{"formula": "monoclinic MoO4Ta", "sg": "P21/c", "xc": "PBE", "volume [Å³/atom]": 11.0}